Computed values

Crystal & Symmetry & measured & Theory & Remark & Result \\
\hline
tetragonal CaMn$_{2}$F$_{6}$ & I4/mmm & - & r2SCAN+U & - & maximum atomic magnetic moment μ$_{max}$ 4.42 μ_B; volume magnetization μ$_{0M}$ 0.00 T; energetic preference for ferromagnetism over the lowest-lying alternative ordering -5 meV per magnetic atom \\
tetragonal Re$_{2}$BeSi$_{3}$ & I4$_{1}$md & - & DFT-r2SCAN & - & mean atomic volume 12.3 A^3/atom \\
tetragonal Li$_{2}$CaHfF$_{8}$ & I-4 & - & DFT-PBE & - & theoretical bandgap 7.00 eV \\
rocksalt SrO & Fm-3m & formation enthalpy = -592 kJ/mol, or -3.07 eV/atom (298 K) & r2SCAN+rVV10 & - & enthalpy of formation -3.04 eV atom⁻¹ \\
Ba4Fe3CrO8 & P4/mmm & - & DFT-r2SCAN & - & total magnetic moment per atom 0.00 μB/atom \\
C14 MgCo$_{2}$ & P6$_{3}$/mmc & - & DFT-PBE & - & mass per unit volume 5.93 g/cm^3; E$_{compound}$ − E$_{competing}$ phases -15 meV atom⁻¹; atomization energy per atom 3.87 eV atom⁻¹; DOS at the Fermi level 1.14 per eV per atom \\
trigonal Pb$_3$CeLi$_2$ & P$\bar{3}$m1, no. 164 & - & DFT-PBE & - & mean atomic volume 25.7 A^3/atom \\
Co2S2BrCl & Pmm2 & - & r2SCAN+rVV10 & - & E$_{exf}$ 17.4 meV/Å²; monolayer ionization potential 6.42 eV; isolated-layer net areal moment density m/A 0 μB per nm²; theoretical smallest direct bandgap minus fundamental bandgap of an isolated layer 0.00 eV; theoretical bulk-to-monolayer band-gap widening 0.20 eV \\
trigonal Mn$_{3}$Cr$_{2}$S$_{6}$ & P-3m1 & - & r2SCAN+rVV10 & the magnetic order is undecided & total magnetic moment per atom 1.00 μB/atom \\
trigonal MgBe$_{2}$P$_{2}$ & P-3m1 & - & HSEsol & - & theoretical smallest direct gap 3.48 eV; mass per unit volume 2.47 g/cm^3; E$_{compound}$ − E$_{competing}$ phases -97 meV atom⁻¹ \\
trigonal CsRu(PO$_{4}$)$_{2}$ & P-3 & - & DFT-r2SCAN & - & maximum atomic magnetic moment μ$_{max}$ 1.49 μ_B; volume magnetization μ$_{0M}$ 0.00 T; energetic preference for ferromagnetism over the lowest-lying alternative ordering -32.9 meV per magnetic atom \\
CrAsO4 & Cmcm & - & r2SCAN+U & - & maximum atomic magnetic moment μ$_{max}$ 2.41 μ_B; volume magnetization μ$_{0M}$ 0.00 T; energetic preference for ferromagnetism over the lowest-lying alternative ordering -7 meV per magnetic atom \\